DFT results

Crystal  Symmetry  System  Theory  Remark  V/N [A^3/atom]
ordered SnS0.25Se0.5Te0.25  Cmmm, #65  -  DFT-PBEsol  -  26.7
ScIrCoGa  F-43m, #216  -  SevenNet-0 (machine-learned potential)  -  14.6
RhCu  P4/nmm, #129  -  LAK  -  13.5
Ga2Al5P7  R3m  -  DFT-r2SCAN  -  20.5
SrCu2O2  I41/amd  -2% uniaxial strain along [001]  r2SCAN+D4  -  14.4
PdAg5  Cmmm, #65  -  EAM (force field)  -  16.6
Zr2NiPb  P21/m, #11  -  r2SCAN+rVV10  -  20.5
NiCuZnAl  Cmm2  -  r2SCAN+rVV10  -  12.0
ScRh2NiB  P4/mmm, #123  +1.5% biaxial strain in the (110) plane  DFT-r2SCAN  -  13.2
ordered Ca2BO3Br0.5Cl0.5  P3m1, #156  -  MACE-MPA-0+D3(BJ) (machine-learned potential)  -  15.4
ordered Sc0.75Al0.25N  Pm-3m, #221  +4.5% biaxial strain in the (001) plane  rMS-RPBEl  -  11.8
MoFe2Al  Fm-3m, #225  -  DFT-r2SCAN  not the ground state; doubtful  13.0